Simulation summary

Calculations on Ba2Pt10Ag2Hg5 (C2, No. 5) with r²SCAN yield an energy of formation of -0.4 eV per atom.

With GGA-PBE, we obtain for Li4MgBi2 (I212121, No. 24) an energy of formation of -0.5 eV per atom.

With GGA-PBE, we obtain for AuIn2 (R-3m, No. 166) an energy of formation of -0.1 eV per atom. In the lab, AuIn2 (Fm-3m) shows a formation enthalpy of -18 kcal/mol (298.15 K).

With r²SCAN, we obtain for Li2TiSe2 (P-3m1) an energy of formation of -1.3 eV per atom.

Calculations on FeBr3 (R-3) with r2SCAN+U+rVV10 yield an energy of formation of -0.7 eV per atom. As measured, it has a formation enthalpy of -265.9 kJ/mol, or -0.689 eV/atom (298 K).

With r²SCAN, we obtain for NpSi (Pnma, No. 62) an energy of formation of -0.6 eV per atom.

Calculations on CaBe(OH)4 (I222) with HSE yield an energy of formation of -1.8 eV per atom.

Calculations on LiBe(CO3)F (R3, No. 146) with HSE yield an energy of formation of -2.3 eV per atom.

With r²SCAN, we obtain for Rb3Au2Br (Cmmm) an energy of formation of -0.9 eV per atom.

Calculations on Mg2Au5 (C2/m, No. 12) with r²SCAN yield an energy of formation of -0.4 eV per atom.

With r²SCAN, we obtain for LiCaAlF6 (P312) an energy of formation of -3.9 eV per atom.

Calculations on NH4Cu2F5 (Cc, No. 9) with r²SCAN yield an energy of formation of -1.4 eV per atom.

With r2SCAN+U, we obtain for Ni2MnBr6 (P-31m, No. 162) an energy of formation of -0.9 eV per atom.

With r2SCAN+U, we obtain for Ag4Mn3O8 (P4132, No. 213) an energy of formation of -1.2 eV per atom.

With r2SCAN+rVV10, we obtain for BaHfCl6 (P-31c) an energy of formation of -2.5 eV per atom.

Calculations on FePO4 (Cc, No. 9) with r2SCAN+U yield an energy of formation of -2.2 eV per atom. In the lab, FePO4 (phase not stated) shows a formation enthalpy of -1297 kJ/mol.

With GGA-PBE, we obtain for LiCr(CN2)2 (Pnnm, No. 58) an energy of formation of -0.3 eV per atom.

Calculations on BiBO3 (Cc, No. 9) with r2SCAN+rVV10 yield an energy of formation of -2.0 eV per atom.

Calculations on (S4Br2)(BBr3)2 (C2) with r2SCAN+D4 yield an energy of formation of -0.3 eV per atom.

With r²SCAN, we obtain for Na4Ni2O5 (C2) an energy of formation of -1.3 eV per atom.

Calculations on Na2ZnCo2O5 (C2/m) with r²SCAN yield an energy of formation of -1.6 eV per atom.

With r2SCAN+rVV10, we obtain for NbOI3 (C2, No. 5) an energy of formation of -1.2 eV per atom.

With r²SCAN, we obtain for (CNCl)3(CO2) (Pmm2, No. 25) an energy of formation of -0.1 eV per atom.

Calculations on Cs2NaWBr6 (Fm-3m) with r2SCAN+U yield an energy of formation of -1.5 eV per atom.

Calculations on RbZn2(BO3)Cl2 (R32, No. 155) with r2SCAN+rVV10 yield an energy of formation of -2.1 eV per atom.

With GGA-PBE, we obtain for TbZr3NbGa3 (C2/m, No. 12) an energy of formation of -0.5 eV per atom.

With r²SCAN, we obtain for Rh3PtBi2Sb2 (Pm, No. 6) (no spin) an energy of formation of -0.4 eV per atom.

Calculations on Pb3FeAs8O24 (C2/m) with r2SCAN+U+rVV10 yield an energy of formation of -1.5 eV per atom.

With r²SCAN, we obtain for LiMgPO4 (Pnma, No. 62) an energy of formation of -2.8 eV per atom.

With GGA-PBE, we obtain for CeTiS2 (P-3m1) an energy of formation of -1.5 eV per atom.

With r2SCAN+U, we obtain for Ruddlesden–Popper Sr3V2O7 (I4/mmm, No. 139) an energy of formation of -3.0 eV per atom.

With r²SCAN, we obtain for Pb2SiO3(TeO3) (Pmc21, No. 26) an energy of formation of -1.7 eV per atom.